Calculated properties

PBE+D3(BJ) gives MgH4ZnO4 in P2/m, no. 10 ((100) plane strained biaxially by -2.4%) (remark: doubtful) a shortest H nearest-neighbour distance of 0.972 angstrom.
GGA-PBE predicts that HInO2 in Pmn2_1, no. 31 ((001) plane strained biaxially by -3.6%) (remark: doubtful) has a shortest H nearest-neighbour distance of 1.062 angstrom and a longest H–neighbour distance in the first coordination sphere of 1.062 angstrom.
rev-vdW-DF2 predicts that H2MnO2 in C2/m has a shortest H nearest-neighbour distance of 0.980 angstrom and a longest H–neighbour distance in the first coordination sphere of 0.980 angstrom.
r2SCAN+rVV10 gives NiN6H12O4 in C2/m, no. 12 a shortest H nearest-neighbour distance of 1.020 angstrom and a longest H–neighbour distance in the first coordination sphere of 1.022 angstrom.